Calculated properties

YScTa2O8 (P2), neutral Y-on-Ta antisite defect (Y_{Ta}) (site 2 of 2), 24-atom simulation cell, with respect to the elemental phases
functional: PBEsol
formation energy: 4.33 eV